Computed values

When zircon-type CeSiO4 (temperature: 300) is calculated with Boltzmann equation in r2SCAN, the average κ_L at 300 K (BTE, r2SCAN) is 11.20 W m-1 K-1, the lattice thermal conductivity along the least conductive direction at 300 K (r2SCAN) is 10.3 W m-1 K-1, the κ_ph anisotropy ratio (max/min, 300 K, r2SCAN-BTE) is 1.26, the average phonon broadening relative to mode frequency at 300 K from the BTE with the r2SCAN functional is 1.17 % and the wave-like tunneling fraction of the lattice thermal conductivity at 300 K from the Boltzmann transport equation with r2SCAN is 3.01 %.
When orthorhombic Ca3N2 (Pbca, no. 61) (temperature: 300) is calculated with Boltzmann equation in r2SCAN, the average κ_L at 300 K (BTE, r2SCAN) is 4.47 W m-1 K-1, the κ_lat along the lowest-conductivity axis (T = 300 K, BTE, r²SCAN) is 4.16 W m-1 K-1, the κ_ph anisotropy ratio (max/min, 300 K, r2SCAN-BTE) is 1.18, the average frequency-normalised phonon broadening at 300 K at the r2SCAN level is 2.3 % and the off-diagonal share of κ_lat at 300 K with the r2SCAN meta-GGA is 15 %.
When triclinic Mg2AlF7 (P-1, no. 2) (temperature: 300, grain: 20) is calculated with Boltzmann equation in r2SCAN, the average κ_L at 300 K (BTE, r2SCAN) is 6.73 W m-1 K-1, the κ_lat along the lowest-conductivity axis (T = 300 K, BTE, r²SCAN) is 5.16 W m-1 K-1, the κ_ph anisotropy ratio (max/min, 300 K, r2SCAN-BTE) is 1.54, the average phonon broadening relative to mode frequency at 300 K from the BTE with the r2SCAN functional is 1.81 %, the wave-like tunneling fraction of the lattice thermal conductivity at 300 K from the Boltzmann transport equation with r2SCAN is 9.96 % and the average lattice thermal conductivity at 300 K for a grain size of 20 nm (r2SCAN) is 3.4 W m-1 K-1.
When Ba11CdTe4O24 (I41/a) (temperature: 300) is calculated with Boltzmann equation in r2SCAN+rVV10, the average κ_L at 300 K (BTE, r2SCAN) is 1.24 W m-1 K-1, the κ_lat along the lowest-conductivity axis (T = 300 K, BTE, r²SCAN) is 1.06 W m-1 K-1, the κ_ph anisotropy ratio (max/min, 300 K, r2SCAN-BTE) is 1.26, the mean phonon Γ/ω (r2SCAN+vdW, 300 K) is 2.7 % and the relative coherence contribution to the lattice thermal conductivity at 300 K (dispersion-corrected r2SCAN) is 34 %.